## Mg2Si2AsP3 (space group C2, no. 5), T = 300 K
r2SCAN meta-GGA results
lattice thermal conductivity along the a axis: 19 W/m·K
lattice thermal conductivity along the b axis: 18 W/m·K
phonon thermal conductivity parallel to c: 21 W/m·K

## RuYCaSrO6 (space group Pc, no. 7), T = 600 K
r2SCAN meta-GGA results
lattice contribution to the thermal conductivity: 1.7 W/m·K
isotopically pure lattice thermal conductivity: 1.7 W/m·K
phonon thermal conductivity κph in grains of size 100 nm: 1.5 W/m·K
lattice thermal diffusivity (D_lat): 0.57 mm²/s
isochoric volumetric heat capacity: 2.95 MJ/(m³ K)
anharmonic phonon line width in % of frequency (heat-capacity-weighted average): 6.4